First-principles data

zeolite Li-ABW (LiAlSiO<sub>4</sub>·H<sub>2</sub>O) was studied in DFT-r2SCAN, where its E<sub>hull</sub> equals 5 meV per atom, its cohesive energy of the solid equals 5.31 eV per atom and its calculated density equals 2.27 g/cm^3. Sr<sub>2</sub>V<sub>2</sub>OF<sub>10</sub> (space group Cmce) was studied in r2SCAN+U, where its net magnetization equals 0.13 μB/atom. C13H9AgN4O3 (space group Cc) was studied in r2SCAN+rVV10, where its m<sub>e</sub>* (DOS) equals 2.2 m_0, its conduction-band effective DOS at 300 K equals 8.4e+19 per cm³, its splitting between the lowest and second-lowest conduction bands equals 0.51 eV, its effective mass of holes equals 30 m_0, its density of states effective mass of holes equals 13 m_0 and its hole effective density of states (Nv) at 300 K equals 1.1e+21 per cm³. Within DFT-r2SCAN, double perovskite Ba2YSbO6 (space group Fm-3m) is found to have a mean Bader charge on barium atoms of 1.58 e, a mean Bader charge on yttrium atoms of 2.22 e, a mean Bader charge on antimony atoms of 3.05 e and a mean Bader charge on oxygen atoms of -1.41 e. C<sub>10</sub>H<sub>11</sub>NO<sub>4</sub>S (space group P-1) was studied in r2SCAN+SOC, where its valence-band spin splitting equals 0.00 meV, its valence-band linear Rashba/Dresselhaus spin-splitting coefficient equals 0.00 eV Å, its spin splitting of the conduction band equals 0.00 meV and its conduction-band spin-splitting constant α equals 0.00 eV Å. Within DFT-r2SCAN, Ba<sub>5</sub>Mg<sub>18</sub>Si<sub>13</sub> (space group P-62m) (remark: metallic, and in good metals electrons carry most of the heat) is found to have a bulk modulus divided by modulus of rigidity of 1.31, a longitudinal sound velocity of 5.96 km/s, a shear wave velocity of 3.67 km/s, a v<sub>m</sub> of 4.05 km/s, a Debye temp. of 425 K and a glass limit of κ<sub>lat</sub> of 0.92 W/(m·K). Rb<sub>2</sub>Mg<sub>3</sub>Cl<sub>8</sub> (space group C2/m) was studied in r2SCAN+SOC, where its valence-band spin splitting equals 0.00 meV, its valence-band linear Rashba/Dresselhaus spin-splitting coefficient equals 0.00 eV Å, its spin splitting of the conduction band equals 0.00 meV and its conduction-band spin-splitting constant α equals 0.00 eV Å. Within DFT-r2SCAN, TiCo<sub>6</sub>Ge<sub>6</sub> (space group P6/mmm) is found to have a plasma frequency of 2.63 eV, a r.m.s. Fermi speed of 2.90 ×10⁵ m/s, a product of resistivity and mean free path of 22.9 ×10⁻¹⁶ Ω m², a lowest free-carrier plasma energy of 1.78 eV, a ħω_p (max) of 3.80 eV and a figure of merit ρλ along the optimal transport axis of 11.6 ×10⁻¹⁶ Ω m². Within DFT-HSE06, HgC<sub>3</sub>NH<sub>4</sub>Br<sub>2</sub> (space group P-1) is found to have a calculated energy band gap of 3.70 eV. La2Pd3Zn4In (space group P-4m2) was studied in DFT-r2SCAN, where its shear modulus G equals 17.6 GPa, its Young modulus equals 49.7 GPa, its Poisson ratio equals 0.41, its calculated density equals 8.05 g/cm^3, its bulk modulus (K) equals 90.0 GPa and its elastic anisotropy (universal index) equals 1.1. MgNi<sub>4</sub>Ag (space group F-43m) was studied in r2SCAN+SOC, where its Ni orbital moment for magnetization along the a axis equals 0.033 μB. Ni<sub>7</sub>Sn<sub>8</sub> (space group P2/m) was studied in DFT-r2SCAN, where its density of states at the Fermi level equals 0.35 per eV per atom. Ba<sub>3</sub>Ca<sub>2</sub>Bi<sub>3</sub> (space group P6<sub>3</sub>/mcm) was studied in r2SCAN+rVV10, where its site-projected magnetic moment of Ba equals 0.07 μB. WNi12Sn3 (space group P4/mmm) was studied in DFT-r2SCAN, where its V<sub>zz</sub> at the W nucleus equals 7.64 ×10²¹ V/m² and its electric field gradient asymmetry η at the tungsten nucleus equals 0.00. yavapaiite-type BaGe(PO<sub>4</sub>)<sub>2</sub> (space group C2/m) was studied in DFT-r2SCAN, where its B<sub>0</sub> equals 82 GPa. Within DFT-r2SCAN, Zn<sub>4</sub>FeSe<sub>5</sub> (space group R3m) is found to have a m<sub>e</sub>* (DOS) of 12 m_0, a conduction-band effective DOS at 300 K of 1e+21 per cm³, an energy separation to the next conduction band of the same spin of 0.00 eV, an effective mass of holes of 5.4 m_0, a density of states effective mass of holes of 3.9 m_0 and a hole effective density of states (Nv) at 300 K of 1.9e+20 per cm³. Within r2SCAN+rVV10, C<sub>20</sub>H<sub>18</sub>O<sub>2</sub> (space group P-1) is found to have a minimum hydrogen–oxygen bond distance d<sub>min</sub> of 0.97 Å, a minimum carbon–hydrogen bond distance d<sub>min</sub> of 1.08 Å, a minimum carbon–oxygen bond distance d<sub>min</sub> of 1.22 Å and a closest C–C contact distance of 1.33 Å. Within r2SCAN+U, Ba<sub>3</sub>Np<sub>2</sub>VO<sub>9</sub> (space group Cc) is found to have a V<sub>zz</sub> at the V nucleus of -7.13 ×10²¹ V/m², an electric field gradient asymmetry η at the vanadium nucleus of 0.23, a size of the V NMR quadrupolar coupling C<sub>Q</sub> of 8.97 MHz and a highest V NQR frequency of 1.91 MHz. Within DFT-r2SCAN, DyNi4As2 (space group P42/mnm) is found to have a density of states at the Fermi level of 0.72 per eV per atom. La<sub>4</sub>Pt<sub>2</sub>Bi (space group Cmcm) was studied in DFT-r2SCAN, where its E<sub>form</sub> equals -1.10 eV per atom. Na(H2SO4)3(HSO4) (space group P1) was studied in r2SCAN+SOC, where its valence-band spin splitting equals 1 meV and its spin splitting of the conduction band equals 0.00 meV. Within DFT-r2SCAN, Ba<sub>2</sub>MgAg<sub>2</sub> (space group P4/mbm) is found to have an optical reflectivity R at 450 nm of 49 %, an optical reflectivity R at 550 nm of 52 %, an optical reflectivity R at 633 nm of 65 % and an optical reflectivity R at 650 nm of 65 %. Within DFT-r2SCAN, Zr<sub>8</sub>Ag (space group I4/mmm) is found to have a Zr 4d partial density of states at the Fermi level per eV per Zr atom of 1.48 and an Ag 4d partial density of states at the Fermi level per eV per Ag atom of 0.083. NaSr<sub>3</sub>TaO<sub>6</sub> (space group R-3c) was studied in DFT-r2SCAN, where its Bader volume averaged over Na sites equals 8.1 Å³, its Bader volume averaged over Sr sites equals 16.9 Å³, its Bader volume averaged over Ta sites equals 8.8 Å³ and its Bader volume averaged over O sites equals 15.4 Å³.